Simulation summary

CrCo3S4Br4, nanosheet by DFT (r2SCAN) (remark: doubtful: it includes the strain energy of another functional's geometry) => mixing enthalpy ΔH_mix with respect to CrSBr and CoSBr in the same 2D structure 25.50 meV/atom